Computed values

copper (#225), (111) cleavage with Hf replacing Cu atoms at the fracture plane, Hf areal density 4.52 nm⁻², i.e. 1 per 4 in-plane primitive cells, uncharged cell, interlayer spacing 2.06 Å at the cut; r²SCAN+rVV10 on r²SCAN geometries (remark: the same calculation in r2SCAN missed its lab check); change in relaxed work of separation per Hf atom (bulk-to-surface segregation energy, negative if embrittling): -0.52 eV; relaxed (W_sep − W_sep,pure)/W_sep,pure: -10.1 %